DFT results

formula	space group	theory	spread of the Wannier function used for tuning [Å²]
TlLuF6	P-6	an optimally tuned hybrid (PBE-based)	0.33